DFT results

formula, symmetry, case, theory, PKA kinetic energy at t = 3.47 fs [eV], PKA kinetic energy at t = 5.26 fs [eV], PKA kinetic energy at t = 8.07 fs [eV], PKA kinetic energy at t = 11.07 fs [eV], PKA kinetic energy at t = 16.33 fs [eV], PKA kinetic energy at t = 25.16 fs [eV]
silicon, #227, "recoiling Si atom, E_PKA = 24.8 eV, one run, T = 0 K, 144 atoms, CN = 4 (Si), initial velocity along [0.29 0 -1], 44° off the PKA→bonded neighbor vector, impact parameter b = 1.4 Å to Si 4.3 Å ahead", r2SCAN molecular dynamics, 23.45, 21.90, 19.17, 17.16, 16.13, 12.36